Computed values

HfPdSb3Ta (#24) by r²SCAN -> mean Hf–neighbor distance (9 nearest neighbors) 2.947 angstrom
Ga2HfScTa2 (#74) by r²SCAN -> mean Hf–neighbor distance (9 nearest neighbors) 2.996 angstrom